Computed values

With transition-state theory with Eckart tunneling on r²SCAN-D4//ωB97X-D3(BJ), we obtain for the gas-phase abstraction Rh(EtCp)(chd) + CH3 → Rh(cyclo[CH2CHCHCHCHCH])(EtCp) + CH4 (chd: 1,3-cyclohexadiene) (remark: not checked against measurements) a log₁₀ of the second-order rate constant (cm³ molecule⁻¹ s⁻¹) in the infinite-pressure limit at 100 °C of -14.7, a log₁₀ of the second-order rate constant (cm³ molecule⁻¹ s⁻¹) in the infinite-pressure limit at 200 °C of -14.4, a log₁₀ of the second-order rate constant (cm³ molecule⁻¹ s⁻¹) in the infinite-pressure limit at 300 °C of -14.2 and a log₁₀ of the second-order rate constant (cm³ molecule⁻¹ s⁻¹) in the infinite-pressure limit at 400 °C of -14.0.